Simulation summary

1. α-quartz GeO2 in P3121, Si on Ge's site next to Y on Ge's site, charge 0, spin 1/2, about C1 symmetry, nucleus: Ge with 4 O at 1.73 to 1.80 Å, 1.8 Å from the atom with the most spin: PBEsol on HSE06 geometries (remark: a lower, rearranged state exists; the isotropic part lacks core polarization) ⁷³Ge isotropic HF parameter a 18.4 MHz, ⁷³Ge dipolar hyperfine constant T (A∥ = a_iso + 2T) 0.30 MHz
2. rutile TiO2 in P42/mnm, Ru on Ti's site, charge -1, spin 1/2, about D2h symmetry, nucleus: O with 3 Ti at 1.93 to 2.01 Å, 4.08 Å from the atom with the most spin, mean of 8 alike: DFT-HSE06 ¹⁷O principal hyperfine coupling constant (smallest in magnitude) 0.00 MHz, intermediate-magnitude principal value of the ¹⁷O hyperfine tensor 0.03 MHz, ¹⁷O A-tensor eigenvalue of largest magnitude -0.99 MHz, core-polarization contribution to the ¹⁷O isotropic hyperfine coupling constant 0.16 MHz
3. amorphous indium gallium oxide with an atomic In:Ga ratio of 1:5, Ga atom (bonded to 5 O at 1.87 to 2.13 Å), quenched sample no. 3, free of defects: LAK on r²SCAN geometries (remark: such values missed their lab check; a learned potential made the glass) C_Q (e²qQ/h) of ⁷¹Ga -17.7 MHz
4. Mo in Im-3m, no. 229, randomly distributed substitutional Rh on Mo sites, c = 3.0/100 per lattice site: r²SCAN on PBEsol geometries DOS at EF 0.63 states/(eV atom)
5. alpha-BeO, F incorporated on the O sublattice, total spin moment of 0 μB in the +1 charge state and 1 μB in the 0 charge state: DFT-r2SCAN (remark: one charge is never the lowest (negative U); from an extrapolated curve; such barriers missed their lab check, and real ones can be far lower) classical electron trapping barrier from configuration-coordinate potential energy curves, defect charge +1 before capture 0.15 eV, ΔEb for e⁻ capture (Marcus), initial charge state +1 0.17 eV
6. In(CH3)(NH2)2···NH3 precursor complex on the gas-phase protolysis pathway to In(NH2)3 + CH4, S = 0: PBE0-D3(BJ)//ωB97X-D3(BJ) (remark: not checked against measurements) ΔH(298 K) relative to separated reactants -63.9 kJ/mol
7. Ti5Si3 in P63/mcm, no. 193, In incorporated on the Ti sublattice, energetically preferred site among the inequivalent ones: DFT-r2SCAN (remark: not checked against measurements) solution energy of In relative to bulk In and bulk Ti 1.90 eV
8. the gas-phase protolysis CrO2Cl2 + N2H4 → CrO2(NH2NH)Cl + HCl: transition-state theory with Eckart tunneling on PBE0-D3(BJ)//ωB97X-D3(BJ) (remark: the same calculation in ωB97M-V missed its lab check on rates) log₁₀ of the second-order rate constant (cm³ molecule⁻¹ s⁻¹) in the infinite-pressure limit at 100 °C -17.2, log₁₀ of the second-order rate constant (cm³ molecule⁻¹ s⁻¹) in the infinite-pressure limit at 200 °C -16.7, log₁₀ of the second-order rate constant (cm³ molecule⁻¹ s⁻¹) in the infinite-pressure limit at 300 °C -16.4, log₁₀ of the second-order rate constant (cm³ molecule⁻¹ s⁻¹) in the infinite-pressure limit at 400 °C -16.1
9. one substitutional titanium atom on the molybdenum sublattice 2.3 Å beneath the Mo/Si-terminated (110) facet of tetragonal-phase MoSi2: r²SCAN+rVV10 on rescaled rev-vdW-DF2 geometries (remark: the same calculation in rev-vdW-DF2 missed its lab check on pure metals) substitution energy of Ti for Mo relative to bulk Ti and bulk Mo 0.36 eV, E_segr from a like site at 4.6 Å depth to this site (negative if exothermic) -0.08 eV
10. the reaction 5 Mo(C6H6)2(g) + 3 SiH4(g) → Mo5Si3(s) + 10 C6H6(g) + 6 H2(g): ωB97M(2) with measured sublimation enthalpies and rev-vdW-DF2's formation energy of the solid (remark: the same calculation in ωB97M-V missed its lab check) reaction enthalpy ΔH at T = 298 K -10.01 eV
11. Ta2N in P-31m, no. 162, S bound to the N vacancy, energetically most favorable N site: DFT-r2SCAN (remark: not checked against measurements; the lowest interstitial has a host atom off its site, which may take a high barrier to reach; in the undisturbed crystal it would dissolve less, bind to vacancies more strongly and perhaps move faster) log₁₀(N_vac/N_host) for a trapped S fraction of 0.5 at T = 100 °C -36.2, log₁₀(N_vac/N_host) for a trapped S fraction of 0.5 at T = 400 °C -20.1, log₁₀(N_vac/N_host) for a trapped S fraction of 0.5 at T = 800 °C -12.7
12. amorphous SiO2 surface carrying 4.1 × 10¹⁴ OH/cm², band of the symmetric Si-O stretch of OH bonded to Si (one mode per cell) at the reacting site before the step O-H* + (O)2Hf(NEtMe)2* → (O)3Hf(NEtMe)* + HNEtMe (earlier: Hf(NEtMe)4 binds at O-H and loses NEtMe as HNEtMe, then the grafted group loses NEtMe as HNEtMe to another O-H), cell area 1.5 nm²: r²SCAN+rVV10 (remark: one small patch, and a learned potential made the glass) avg. bond length (stretching bonds) 1.621 Å, bond-parallel Cartesian force constant k∥ between the two bonded atoms 27.2 eV/Å², contribution of the assigned motion to the band 65 %
13. SiBrCH3(ads) on the mixed Sc–Si termination of ScSi(010) (unit cell edges c < a < b): rev-vdW-DF2 (remark: some starts fell apart, so it may be short-lived) shortest C–Sc bond length between adsorbate and surface 2.60 Å, shortest H–Sc bond length between adsorbate and surface 2.29 Å, shortest Br–Sc bond length between adsorbate and surface 2.71 Å, largest C-H bond length inside the adsorbate 1.12 Å, d_C–Si of the adsorbed species 1.94 Å, d_Si–Br of the adsorbed species 2.50 Å
14. CaF2 in Fm-3m, no. 225, Hf hopping between interstitial positions, path: the lowest for long-range travel, charge +2: DFT-r2SCAN (remark: not checked against measurements) migration barrier Em 2.82 eV
15. reaction Ni(EtCp)2* → Ni(EtCp)* + (EtCp)* on Ni/Si-terminated NiSi(111) precovered with 2.6 H per nm², surface cell area 1.54 nm²: harmonic transition-state theory on r²SCAN+rVV10//rev-vdW-DF2 (remark: the same calculation in rev-vdW-DF2 missed its lab check on clean surfaces' barriers; any barrier to entering the layer is left out; DFT didn't follow the whole path; may be too fast, as any rise to the separated fragments isn't counted) base-10 logarithm of the reaction probability per incident gas molecule at 300 °C, if not blocked by the layer -3.9
16. amorphous InGaZnO_x (In/Ga/Zn molar ratio 2/1/3), nearest metal to an H on metal at an O vacancy holding two H (charge +2): r²SCAN ΔSCF (remark: not checked against measurements; a learned potential made the glass; without the cell's charged background, about 0.2 eV higher per unit of positive charge; some sites include a lasting rearrangement of the glass) avg. ΔBE(In 3d) (4 In sites, vs. mean In BE of the defect-free film) 0.25 eV, minimum In 3d core-level binding-energy shift over 4 In sites (relative to the In mean in the defect-free film) 0.13 eV, In 3d binding energy minus its mean over In atoms in the defect-free film, highest of 4 sites where the atom in question is In 0.40 eV
17. amorphous gallium zinc oxide with an atomic Ga:Zn ratio of 5:1, O atom (bonded to 2 Ga at 1.79 Å), quenched sample no. 8, free of defects: r²SCAN with semicore states (remark: such values missed their lab check; a learned potential made the glass; the sign means little, as η is near 1) ¹⁷O quadrupole coupling constant (C_Q) 4.38 MHz
18. Si dangling bond (backed by three O) with added H near the interface of SiO2 on Si0.5Ge0.5(001) strained to Si, at a depth of 3.2 Å in amorphous SiO2 from interface 2: DFT-r2SCAN (remark: one site in one model; shallow levels aren't counted; a lower structure may be missing) stable charge state q for EF anywhere in the Si0.5Ge0.5 band gap 0.00 e
19. interstitial N at the coincidence interface of Si-terminated CoSi2(111) with bcc Ta(110), A = 1.22 nm² per solute, coincidence lattice of 5:8 surface meshes, azimuthal rotation 24.7°, Ta strained by 0.5% and -1.5%: RPBE (remark: the same calculation in r2SCAN missed its lab check; an idealized interface, with no sites tried inside the Ta; the conductor would break within itself first) Rice-Wang embrittlement energy per solute atom, signed negative for embrittlers and positive for cohesion enhancers, solute ending up on the CoSi2 fracture surface 1.86 eV
20. vacant oxygen site near the boundary between amorphous SiO2 and the (010) face of β-phase Ga2O3, 0.8 Å into the β-Ga2O3 from interface 1, at a site bonded to 2 Ga + 1 Si: TASK (remark: one site in one model; includes a wider rearrangement of the stack; the same calculation in HSE06 missed its lab check) (+2/0) charge-state transition level above the valence-band edge of β-Ga2O3 2.27 eV
21. amorphous indium zinc oxide with an atomic In:Zn ratio of 1:2, O atom (neighbours Zn at 1.95 Å (which has 4 O), Zn at 2.00 Å (4 O), In at 2.10 Å (5 O), Zn at 2.45 Å (3 O); 3.34 Å from the defect) at an O vacancy (charge 0; the missing O was bonded to 1 In and 2 Zn; nearest metals Zn at 1.6 Å, Zn at 1.6 Å, In at 1.9 Å, Zn at 3.3 Å and Zn at 3.4 Å): r²SCAN ΔSCF (remark: not checked against measurements; a learned potential made the glass) O 1s core-level binding energy shift relative to the O average in the defect-free film 0.14 eV
22. otherwise H-covered 3C-SiC(001)-2×1, reaction SiH3* → SiH2* + H* (decomposition of an adsorbed fragment; the group's H moves to a surface Si atom that is bonded to its site) at the two atoms of one dimer (Si-SiH3 and bare Si), 1.52 nm² cell: transition-state theory on ωB97M-V//r²SCAN+rVV10 (remark: r2SCAN+rVV10 missed its lab check on barriers) log10 of k in 1/s for the activated step at a temperature of 1100 °C 8.6, log10 of k in 1/s for the activated step at a temperature of 1350 °C 9.3, log10 of k in 1/s for the activated step at a temperature of 1600 °C 9.8
23. ferroelectric o-phase (Pca21) ZrO2 (001) layer between two grounded B-terminated ZrB2 (0001) contacts, sharp-interface monodomain model, 8 cation planes, ZrB2 (AlB2 prototype) strained to the film's in-plane cell, cubic fluorite reference for P: r²SCAN+rVV10 (remark: the same calculation in HSE06 missed its lab check) electron injection barrier at the electrode to which the polarization points 2.08 eV, hole barrier height for polarization directed toward the interface 2.38 eV
24. bare GaN(10-10), gain peak (mostly the antisymmetric C-H stretch of CH3 bonded to N; the 3rd highest in wavenumber of 3 such) in the infrared difference spectrum (after less before, reacting groups only, field normal to the surface, 20 cm-1 line width) of the step Hf(NMe2)4 → Hf(NMe2)3* + NMe2*, cell area 1.0 nm²: r²SCAN+rVV10 (remark: not checked against measurements; the product may have lower forms) infrared intensity per cell of a single line as high as the gain peak 46 km/mol
25. N vacancy with added 2 H near the interface of pseudomorphic Al0.25Ga0.75N on GaN(0001), 1.0 Å into the Al0.25Ga0.75N from interface 1, the Ga face, (0001), of GaN against Al0.25Ga0.75N: DFT-r2SCAN (remark: one site in one model; not checked against measurements) binding energy of 2 H atoms with respect to free atoms, positive for bound, Fermi level at the middle of the GaN band gap 4.32 eV, dissociation energy into 2 free H atoms, Fermi level at the CBM of GaN 4.32 eV
26. adsorption structure of SiF4 on bare, non-hydroxylated β-Si3N4(0001), molecular adsorption, coverage 0.67 nm⁻²: r²SCAN+rVV10 (remark: not checked against measurements; partly dissociated, with a bond stretched by over 18%; the surface is metastable, as it has a lower form; at best metastable, as a reacted form is lower in r2SCAN+rVV10) adsorption energy, defined as E(adsorbate/surface) − E(surface) − E(free adsorbate) -0.96 eV
27. rutile TiO2 with 4 Ti replaced by Sb, plus 1 Ti vacancy, per 12 formula units, lowest arrangement found, stress-free, space group Pmm2, the ideal rutile cell's axes a ≤ b, single domain at 0 K and fixed strain: r²SCAN+rVV10 with PBEsol's Born charges and ε∞ (remark: this method missed its lab check; the rutile cell can't hold a distortion that may lower it; the cell is polar, so this may be a frozen ferroelectric's response; undoped rutile TiO2 comes out much too soft) dielectric constant along b between fields of ±1 MV/cm 76.3, induced dipole moment per unit volume along b in a 1 MV/cm field 6.67 μC/cm2, volumetric capacitive energy density at 1 MV cm⁻¹ along b 2.77 J/cm³
28. alpha-Al2O3 in R-3c, Ge on Al's site next to Mg on Al's site, charge -1, spin 1/2, about C3 symmetry, nucleus: O with 4 Al at 1.83 to 2.00 Å, 4.22 Å from the atom with the most spin, mean of 3 alike: DFT-HSE06 (remark: this charge is never the stable one) ¹⁷O isotropic hyperfine coupling constant -6.31 MHz, uniaxial hyperfine constant b of the oxygen-17 nucleus (A∥ = a + 2b) -0.81 MHz, ¹⁷O quadrupole coupling constant 2.19 MHz, quadrupolar asymmetry parameter ηQ 0.81, site spin magnetisation (Voronoi-cell integration) 0.005 electrons, atomic s spin population ρs (PAW sphere) 0.001 electrons
29. bond cleavage in SiCl4* forming SiCl3* + Cl* on Si-terminated tetragonal WSi2(112) after preadsorption of 4.8 Cl atoms nm⁻², surface cell area 1.24 nm²: rev-vdW-DF2 (remark: this method missed its lab check on clean surfaces' barriers; the barrier may be too high, as the path starts above the reactants' lowest state; the surface itself rearranges; the layer rearranges into a higher form than its reference, and a lower one may exist; the clean surface's value is doubtful) transition-state energy relative to that on the clean surface, both referenced to the gas phase 1.40 eV
30. an O vacancy with added H near the interface of amorphous SiO2 on monolayer MoS2, 1.8 Å into the amorphous SiO2 from interface 1: r²SCAN+rVV10 (remark: one site in one model; not checked against measurements) binding energy (positive if bound) relative to interstitial H 5.1 Å into the amorphous SiO2 (Fermi level at mid-gap of monolayer MoS2) 1.34 eV
31. amorphous Ga-Zn oxide (Ga:Zn = 2:1), O atom (bonded to 2 Ga; 3.61 Å from the defect) at interstitial H (charge -1; as H on metal; nearest metals Zn at 1.6 Å, Ga at 1.8 Å, Ga at 2.9 Å, Zn at 3.1 Å and Zn at 3.2 Å): DFT-r2SCAN (remark: not checked against measurements; a learned potential made the glass; usually not the lowest form at this charge; without the cell's charged background, about 0.2 eV higher per unit of positive charge; with the core hole its sign may differ) O 1s BE shift (initial state only) vs. mean O BE of the defect-free film -0.69 eV, O 1s binding energy shift in the initial-state approximation, relative to the same atom without the defect 0.06 eV
32. the gas-phase dissociative ionization e⁻ + CoCp(chd) → Co(chd)⁺ + Cp + 2 e⁻, chd: 1,3-cyclohexadiene: r²SCAN-D4//ωB97X-D3(BJ) (remark: not checked against measurements) 0 K thermochemical threshold energy 10.54 eV